Simulation summary

Ga2Al4N3Sb3 in P3m1, at a pressure of 2 GPa | r2SCAN+rVV10 | ΔV/V_0: -2.719 %
Y2InGaSe6 in P-6m2, at a pressure of 4 GPa | DFT-PBEsol | ΔV/V_0: -5.452 %